DFT results

Ga dangling bond (backed by two As and one O) with added OH near the interface of Al2O3 on cation-terminated In0.5Ga0.5As(001), 0.4 Å deep in In0.5Ga0.5As, from interface 1 at its cation-terminated top (001) face bordering Al2O3 | DFT (r2SCAN) (remark: one site in one model; shallow levels aren't counted; a lower structure may be missing) | defect charge q stable over the whole In0.5Ga0.5As bandgap: 0.00 e